Simulation summary

A neutral Pd vacancy defect (site 4 of 5) in MnPd14Ga [P4/mmm] (32-site supercell) was studied in HSE (remark: doubtful), where its net spin magnetic moment per cell equals 15.97 Bohr magnetons.
Within r²SCAN, In at the Cd position (site 1 of 3) in Mg2Cd3ZnS6 [P3m1] (sublattice concentration 1/12) (remark: doubtful: the moment doesn't fit the electron count, so bands are partly filled on this k-mesh) is found to have a net spin magnetic moment per cell of 0.778 Bohr magnetons and a maximum site-projected spin moment of 0.168 Bohr magnetons.
Within AM05, Ru at the Rh position in RhBO3 [R-3c] (sublattice concentration 1/8) is found to have a net spin magnetic moment per cell of 0.999 Bohr magnetons and a maximum site-projected spin moment of 0.712 Bohr magnetons.
Ti substituting for V (site 2 of 2) in YInV2O8 [I-4m2] (1 in 8) was studied in mBEEF, where its net spin magnetic moment per cell equals 0.999 Bohr magnetons and its maximum site-projected spin moment equals 0.174 Bohr magnetons.
Within r2SCAN+D3(BJ), Cs at the Ba position (7-fold site) in Ba3VO6 [Cmc2_1] (doped with 8.33% cesium) (remark: doubtful: the cells may differ in a second way, such as a distortion that only some of them made, so their differences needn't come from the stated change) is found to have a net spin magnetic moment per cell of 5 Bohr magnetons.
Within BEEF-vdW, Lu at the Nb position in cubic pyrochlore calcium pyroniobate (sublattice concentration 1/8) (remark: doubtful: the moment doesn't fit the electron count, so bands are partly filled on this k-mesh) is found to have a net spin magnetic moment per cell of 1.888 Bohr magnetons and a maximum site-projected spin moment of 0.328 Bohr magnetons.
Within LDA, Ag at the Fe position (site 2 of 2) in FeSi2 (iron disilicide) [Cmce] (sublattice concentration 1/8) (remark: doubtful) is found to have a net spin magnetic moment per cell of 0.192 Bohr magnetons and a maximum site-projected spin moment of 0.055 Bohr magnetons.
Within r²SCAN, a neutral Ta vacancy defect (next to 3 Ag, 9 Co and 4 Ta) in Ta4Co7Ag [R-3m] (36-site supercell) (remark: doubtful: two programs disagree under PBEsol) is found to have a net spin magnetic moment per cell of 33.97 Bohr magnetons.
As at the Se position in Ag3TeSe3Br [R3m] (sublattice concentration 1/12) was studied in vdW-DF-C09, where its net spin magnetic moment per cell equals 0.998 Bohr magnetons and its maximum site-projected spin moment equals 0.450 Bohr magnetons.
Vanadium at the Ge position (6-fold site) in post-titanite CaGe2O5 (sublattice concentration 1/8) was studied in PBEsol+SOC, where its net spin magnetic moment per cell equals 1 Bohr magnetons, its maximum site-projected spin moment equals 0.943 Bohr magnetons and its magnitude of the largest atomic orbital magnetic moment equals 0.030 Bohr magnetons.
Pd at the Ag position in chalcopyrite silver gallium selenide (sublattice concentration 1/10) was studied in LDA (remark: doubtful: the moment doesn't fit the electron count, so bands are partly filled on this k-mesh), where its net spin magnetic moment per cell equals 0.856 Bohr magnetons and its maximum site-projected spin moment equals 0.401 Bohr magnetons.
Sn substituting for Sb in SrCaSb [I4/mmm] (1 in 10) was studied in vdW-DF-cx, where its net spin magnetic moment per cell equals 1 Bohr magnetons and its maximum site-projected spin moment equals 0.026 Bohr magnetons.